DFT results

## HgHfF6 [R-3]
r2SCAN+rVV10 results
shear modulus: 11 GPa
Young's modulus: 28 GPa

## As₃Fe₄P₂S₃ [P1]
DFT-r2SCAN results
shear modulus: 121.1 GPa
Young's modulus: 282 GPa

## La₂O₉U₂ [P-3m1]
DFT-r2SCAN results
shear modulus: 52.3 GPa
Young's modulus: 142 GPa

## Al₅Ni₇Ti₃ [R3m]
DFT-PBE results
shear modulus: 53.9 GPa
Young's modulus: 144 GPa

## Heusler Ru₂SnTi [Fm-3m]
DFT-r2SCAN results
shear modulus: 123 GPa
Young's modulus: 312 GPa

## AlGd₂Ge₂ [P4/mbm]
DFT-r2SCAN results
shear modulus: 56 GPa
Young's modulus: 136 GPa

## K₂P₃ [Fmmm]
r2SCAN+rVV10 results
shear modulus: 11 GPa
Young's modulus: 29 GPa

## CuLaPb [P6₃mc]
DFT-r2SCAN results
shear modulus: 37 GPa
Young's modulus: 92 GPa